DFT results

We ran PET-OMAD-S (machine-learned potential) on Pb6ZnSTe6 [R3m] and found that its heat of formation is -0.35 eV atom⁻¹.